1. La2Pd2In in #127, neutral lanthanum vacancy (V_La), 30 atoms/cell: vdW-DF electronic density of states near the Fermi level (within about 0.4 eV) 0.674 states/eV per atom
2. Cu2CdGeS3Te in Cm: DFT (r2SCAN) enthalpy of formation -0.4 eV/atom